{"compound": "the reaction Ru(Me-amd)(CO)* → Ru(CO)* + Me-amd* on Ru(0001) precovered with 9.8 O per nm²", "system": "1.02 nm² cell, Me-amd: N,N'-dimethylacetamidinate", "method": "r2SCAN+rVV10//rev-vdW-DF2", "remark": "the same calculation in rev-vdW-DF2 missed its lab check on clean surfaces' barriers; DFT didn't follow the whole path", "activation barrier from the adsorbed reactant [eV]": 1.02, "reverse activation barrier from the separately adsorbed products [eV]": 1.08}